{"compound": "In2S2Se", "space_group": "C2/c", "system": "(001) surface, 8.9 Å film", "method": "LDA", "remark": "doubtful: it includes the strain energy of another functional's geometry", "specific surface energy [J/m2]": 0.11}
{"compound": "(1 0 0) NaCa3Bi2H surface", "space_group": "Immm, orthorhombic", "system": "4.6-Å-thick slab", "method": "PET-OMAD-S (machine-learned potential)", "specific surface energy [J/m2]": 0.62}